Calculated properties

At the r2SCAN+rVV10 level, the etch step (*Si)GeF3 + *Si-F → *Si + *Si + GeF4(g) (GeF4 leaving, with a neighbour's F; once the site has reacted with 2 F2) on Si0.5Ge0.5(100)-(2×1) surface, each dimer atom capped by one F (at a site where one Ge atom starts bonded to F at 1.70, F at 1.74, F at 1.75, Si at 2.38 Å, 1.22 nm² cell) (remark: this method missed its lab check on barriers; a higher saddle may lie on the way; a lower path may exist; one random arrangement of the alloy; other bonds change too; the saddle covers only a later part of the step) shows a forward activation energy of 2.54 eV and a largest cumulative energy rise from any state to a later one on the reaction and desorption pathway of 2.63 eV.
According to r²SCAN, an O atom (bonded to 3 In and 1 Zn; to 3 In without the defect; 2.88 Å from the defect) at interstitial H (charge -1; as H on metal; nearest metals Zn at 1.7 Å, In at 1.9 Å, In at 2.6 Å, Zn at 2.7 Å and In at 3.0 Å) in amorphous multicomponent oxide with In, Ga and Zn cations in a mole ratio of 2:1:1 (remark: such values missed their lab check; a learned potential made the glass; usually not the lowest form at this charge) has a C_Q(¹⁷O) of 3.69 MHz and an asymmetry η_Q of the quadrupole coupling tensor of 0.79.
At the transition-state theory on optB88-vdW//r2SCAN+rVV10 level, the reaction [C2H2N3]H* + Ru(EtCp)2 → [C2H2N3]Ru(EtCp)* + EtCpH (Ru(EtCp)2 = bis(ethylcyclopentadienyl)ruthenium) at a full inhibitor layer of 1,2,4-triazole (bound by triazole → C2H3N3*; 3.8 per nm²), less one molecule per cell, on bare Ru(0001) (1.57 nm² cell, gas at 10 Pa) (remark: not checked against measurements; an unconfirmed saddle; with estimated vibrations) shows a log10[k(250 °C)/s⁻¹] for the adsorbed precursor state reacting of -8.5.
According to r2SCAN on r2SCAN+rVV10 geometries, a surface Mo atom (bonded to 10 Mo, and to N and Si of the adsorbate; 0.1 Å above the adsorbate-free surface's top heavy atom) beside intact adsorbed SiH3(NiPr2) on bare Mo(110) (coverage 0.89 per nm²) (remark: at best metastable, as a reacted form is lower) has a ground-state QTAIM charge of Mo of 0.25 e and a Q_Bader of Mo (final state, incl. core-hole charge) of -0.21 e.
According to LAK on r2SCAN geometries, an O atom (bonded to 1 In, 1 Ga and 2 Zn at 1.87 to 2.24 Å) (the higher in coupling of 2 such) in amorphous multicomponent oxide with In, Ga and Zn cations in a mole ratio of 1:3:6 (defect-free, quenched sample 3) (remark: such values missed their lab check; a learned potential made the glass) has a C_Q(¹⁷O) of 2.72 MHz.
According to LC-ωPBE-D3(BJ)/SMD//B3LYP-D4, the cleavage of the Ga–O bond by HF in water for the Ga(OH)F(H2O)-OGa(OH)2(H2O) cluster model of Ga2O3 (3 further explicit waters, etchant at 1 mol/L, a path on which the metal first binds the new group) (remark: this method missed its lab check; the metal has fewer neighbors than in many solids, so may react far more easily than its film; the metal may hold too few waters; ωB97M-V's barriers on metals are below measured ones; forms with a further bridge, which can be much lower, were left out) has a Gibbs energy of activation at 25 °C taken as the largest increase from the reactants or any preceding minimum of 37.8 kJ mol⁻¹ and a log10(k_Eyring/s⁻¹) per bond at 25 °C with 1 mol/L etchant of 6.2.
According to HISS, F_i in a-In-Ga-Zn-O (In:Ga:Zn = 10:1:1) (at a site where it rests at charge -1 as a fluoride ion, with F bonded to In at 2.24 Å, Zn at 2.42 Å, In at 2.50 Å, In at 2.64 Å, Fermi level at the conduction band minimum, against ½F2) (remark: a learned potential made the glass; not checked against measurements; one site in one model) has a ΔE_f (charge -1) of -3.86 eV.
At the rev-vdW-DF2 level, the sublimation 1/2 Ga2(C4H7O3)2(Me)4(s) → GaC6H13O3(g) (C4H7O3 has SMILES COC(=O)C(C)[O-]) (molecular crystal, space group P21/c, 2 formula units per primitive cell) (remark: this method missed its lab check on differences between like compounds) shows a change in zero-point vibrational energy (ZPVE) upon sublimation of -6.4 kJ mol⁻¹.
At the r²SCAN level, Mo-doped β-Ga2O3 (C2/m, 2.5% of Ga sites substituted, 9.5×10²⁰ cm⁻³) (periodic array of neutral dopants, site beside 6 O, at the undoped r2SCAN lattice, site symmetry m) (remark: not checked against measurements) shows an average first-shell distance around molybdenum of 2.098 Å, a minimum nearest-neighbour distance of Mo of 2.066 Å, a longest Mo nearest-neighbor bond length of 2.137 Å, an off-centre displacement of molybdenum of 0.03 Å, a total magnetic moment per dopant of 3 μ_B and a mean nearest-neighbour distance at the substitution site in the pristine host of 1.998 Å.
At the BEEF-vdW on rev-vdW-DF2 geometries level, an ordered monolayer of the carboxylic acid C13H26O2 (R-COOH → RCOO* + ½ H2, R = dodecyl) on bare W(110) substrate (remark: this kind of calculation missed its lab check; at one density or more, a carboxylate has bent over, and binds through its carbon too; at one density or more, a packing with broken molecules is lower, so the layer may not last) shows a grafting density giving the lowest per-molecule energy (of 3.54, 4.04 and 4.72) of 4.72 molecules/nm².
According to r²SCAN, a W atom occupying a Nb lattice site (WNb) in Nb2N (P-31m, trigonal) (rich limits set by the pure elements or spontaneous vacancies, ignoring other compounds) (remark: not checked against measurements) has a dissolution energy of W from bulk W (Nb-rich) of 1.38 eV and a dissolution energy of W from bulk W (N-rich) of -0.19 eV.
According to r²SCAN, intergranular diffusion of Ni along the Σ5 (210)[001] symmetrical tilt boundary in fcc Al (remark: this method missed its lab check) has a Ni–V pair migration energy along [001] (Al sites) of 0.92 eV, a Ni–V pair migration energy along [1-20] (Al sites) of 1.05 eV, an E_m(Ni_i) along [001], interstitial or interstitialcy of 1.21 eV and an E_m(Ni_i) along [1-20], interstitial or interstitialcy of 1.32 eV.
At the r2SCAN+rVV10 level, a surface C atom (bonded to 3 H, and to F of the adsorbate; 0.8 Å above the adsorbate-free surface's top heavy atom) beside reacted F2 (split into CH3F (with CH3 from the slab, with no bond to the surface) and F (on Si)) on SiO2(101) (α-cristobalite, 4.9 Si–CH3 nm⁻²) (coverage 0.61 per nm²) (remark: other products may be lower) shows a d(C–H) of 1.09 Å and a C–F(ads) bond length of 1.40 Å.
At the r2SCAN with spin–orbit coupling + Boltzmann transport with a constant mean free path level, Li4Ba3Bi4 (Immm, orthorhombic) (r2SCAN structure, axes a < b < c) (remark: the same calculation in r2SCAN missed its lab check; without dispersion, so weakly bound layers or chains may lie too far apart; so anisotropic that a polycrystal's value can lie far from the mean) shows an apparent carrier conc. n_Hall at 295 K (from magnitude of avg. R_H) of 0.175 ×10²² cm⁻³ and a Hall mobility per nm of mean free path at 295 K of 3.79 cm² V⁻¹ s⁻¹.
According to B2GP-PLYP-D3(BJ)//ωB97X-D3(BJ), the gas-phase dissociative electron attachment e⁻ + InCpMe2 → InCpMe + CH3⁻ (remark: not checked against measurements) has a thermodynamic threshold energy at 0 K of 2.49 eV.
At the r2SCAN+rVV10 level, the band of the symmetric N-H stretch of NH2 bonded to Mo (one mode per cell) at the reacting site after the step N-MoF5* + NH3 → N-MoF4(NH2)* + HF (earlier: MoF6 binds at N-H and loses F as HF; one surface proton had also moved) on β-Si3N4(0001) with 6.0 NH2 and 6.0 NH per nm² (1.5 nm² cell) (remark: such values missed their lab check in r2SCAN+rVV10; the product may have lower forms) shows a harmonic vibrational frequency of 3495 cm⁻¹, an anharmonic wavenumber estimated from a Morse potential of 3338 cm⁻¹ and a harmonic freq. (deuterated, H → D) of 2524 cm⁻¹.
At the a mean-field microkinetic model on RPBE//rev-vdW-DF2 (worse than guessing on published processes) level, thermally driven ALD of rhodium on Rh(111) in [RhCp(η4-butadiene)]–O2–CH3OH ABC cycles (doses: 10 Pa for 2 s then 100 Pa for 10 s then 100 Pa for 10 s, with 5 s purges) (remark: this model missed its lab check; the precursor already loosens a ligand as it lands; the model has no sink for the precursor's carbon, so any that stays limits growth; no growth of Rh, with solid C favoured; that may be false, as this functional puts deposition too far uphill; not yet steady) shows a net growth per cycle of rhodium at a deposition temperature of 100 °C of 0.00 atoms/nm².
According to LAK on r2SCAN geometries, a Zn atom (neighbours O at 1.90, 1.91 and 2.12 Å; H at 1.63 Å; nearest metal Ga at 3.00 Å; 1.63 Å from the defect) at an O vacancy holding two H (charge 0; as two H on metals; the missing O was bonded to 2 Ga and 1 Zn; nearest metals Ga at 1.7 Å, Ga at 1.9 Å, Zn at 2.0 Å, Zn at 3.8 Å and In at 3.9 Å) in amorphous InGaZnO4 (remark: such values missed their lab check; a learned potential made the glass) has a ⁶⁷Zn NMR quadrupolar coupling parameter C_Q of 31.5 MHz and an asymmetry η_Q of the quadrupole coupling tensor of 0.59.
At the HISS + one-dimensional multiphonon theory with HSE06 coupling level, a substitutional Ag impurity (AgSi) in diamond cubic Si (net spin 2 μB at charge +1 and 1 μB at charge 0) (remark: the spin is unsure; from an extrapolated curve; such values missed their lab check badly, and real capture can be far faster) shows a direct multiphonon hole capture cross-section at 300 K, charge state 0 of 1.1e-16 cm².
At the r²SCAN level, an extra Ru atom in amorphous Ru72B28 (relaxed from the largest voids, mean over sites) (remark: a learned potential made the glass) shows a Bader charge of Ru at the saddle point of the lowest-barrier hop of 0.03 e, a volume of the Bader basin of Ru at the easiest hop's saddle of 13.7 Å^3, a magnetic moment of Ru at the saddle point of the lowest-barrier hop of 0.0 μ_B and a closest-atom distance from Ru at the transition state of the lowest-barrier diffusion hop of 2.16 Å.
At the TASK level, Li2PtGa (F-43m, cubic) (remark: not checked against measurements) shows a S_F, summed over both spins of 35.1 Å⁻², an average Fermi velocity of 10.7 ×10⁵ m/s and a Fermi-level DOS per atom of 0.305 states/(eV atom).
According to ωB97M-V//ωB97X-D3(BJ), the gas-phase abstraction SiH3N(CH3)2 + OH → SiH3N(CH2)(CH3) + H2O has a ΔH_r(T = 298 K) of -108.3 kJ mol⁻¹, a molar Gibbs energy change on reaction at 100 °C and a pressure of 1 bar of -114.7 kJ mol⁻¹, a molar Gibbs energy change on reaction at 200 °C and a pressure of 1 bar of -116.6 kJ mol⁻¹, a molar Gibbs energy change on reaction at 300 °C and a pressure of 1 bar of -118.6 kJ mol⁻¹ and a molar Gibbs energy change on reaction at 400 °C and a pressure of 1 bar of -120.6 kJ mol⁻¹.
According to r2SCAN on r2SCAN+rVV10 geometries, a surface O atom (bonded to 3 Al; 0.7 Å below the surface's top heavy atom) of clean amorphous Al2O3 surface (remark: one small patch, and a learned potential made the glass) has a ground-state QTAIM charge of O of -1.64 e and a Q_Bader of O (final state, incl. core-hole charge) of -0.92 e.
At the one-shot HSE06 on r2SCAN+rVV10 orbitals and geometries level, an m-HfO2 (-111) slab in vacuum (P21/c, 6 cation layers) (bare, doped with 1 Be for Hf and 1 O vacancy per 44 Å² cell, dopants in the outermost cation layer) (remark: not checked against measurements; the k-mesh can miss a band edge) shows a dopant-side surface ionization potential of 7.84 eV, an ionization energy I of the face farther from the dopants of 7.52 eV, an electron affinity of the surface near the dopants of 2.50 eV, an electron affinity (E_vac − E_C), far face of 2.18 eV and a computed energy gap (counting any surface states) of 5.34 eV.